Simulation summary

r2SCAN+U+rVV10 gives RbMnZrF<sub>7</sub> (#12) (remark: the magnetic order is undecided) a net moment of 0.00 μB per atom.
DFT-r2SCAN predicts that LiSc5Zr3N9 (Fmm2) has a net moment of 0.00 μB per atom.
DFT-r2SCAN predicts that Mn<sub>2</sub>BiTe (#129) has a net moment of 0.00 μB per atom.
r2SCAN+rVV10 predicts that CsKI2 (P4/mmm) has a net moment of 0.00 μB per atom.